Computed values

Compound	Space group	Method	D_calc [g cm⁻³]	Mean nearest-neighbour distance [Å]	Cell length a [Å]	Lattice parameter b [Å]	c-axis lattice parameter [Å]	⟨d_NN⟩ (S site, 3-fold coordination) [Å]
ordered Sn₀.₅Ge₀.₅S	Pmn2₁, #31	rVV10	4.407	2.577	3.898	11.12	4.441	2.597